{"compound": "cobalt hydroxide fluoride", "space_group": "R3m", "method": "r²SCAN+U+rVV10", "size of the O NMR quadrupolar coupling C_Q [MHz]": 5.98, "highest O NQR frequency [MHz]": 1.79, "V_zz at the H nucleus [×10²¹ V/m²]": 3.61, "EFG asymmetry parameter η at the H site": 0.00, "size of the H NMR quadrupolar coupling C_Q [MHz]": 0.250, "highest H NQR frequency [MHz]": 0.187}